Ba3Lu2O6 (space group I4/mmm) by r²SCAN -> pressure coefficient dω/dp of the highest optical phonon 6.1 cm-1/GPa, Grüneisen parameter of the highest-frequency mode 1.01, γ_min for phonon modes with ω ≥ 50 cm-1 -0.09, B_0 96 GPa
ZnInGaTe2Se2 (space group C2, No. 5) by r2SCAN+rVV10 -> pressure coefficient dω/dp of the highest optical phonon 4.2 cm-1/GPa, Grüneisen parameter of the highest-frequency mode 0.67, γ_min for phonon modes with ω ≥ 50 cm-1 -0.1, B_0 38 GPa